DFT results

Calculations on chalcopyrite SnBeAs<sub>2</sub> (I-42d, tetragonal) with DFT (r2SCAN) yield a first moment of the normalized beryllium partial phonon density of states of 460 cm⁻¹, a first moment of the normalized tin partial phonon density of states of 141 cm⁻¹ and a first moment of the normalized arsenic partial phonon density of states of 174 cm⁻¹.
With r2SCAN+rVV10, we obtain for FeKSe<sub>2</sub> (C2/c, monoclinic) a first moment of the normalized potassium partial phonon density of states of 97 cm⁻¹, a first moment of the normalized iron partial phonon density of states of 212 cm⁻¹ and a first moment of the normalized selenium partial phonon density of states of 130 cm⁻¹.